Formula & System & Theory & Remark & Local cation–anion polar displacement normal to the interface at cation plane 8 [angstrom] & Local cation–anion polar displacement normal to the interface at cation plane 9 [angstrom] \\
\hline
zero-bias junction of FE Hf$_{0.5}$Zr$_{0.5}$O$_2$(001) (Pca2_1) with N-terminated TiN(111) on both sides & 10 cation planes thick, ordered alloy, rock-salt TiN strained to fit the film, abrupt single-domain model, polarization counted from cubic fluorite, planes counted from the interface that the polarization points away from & r²SCAN+rVV10 & not checked against measurements; an electrode reconstructed & 0.37 & 0.38 \\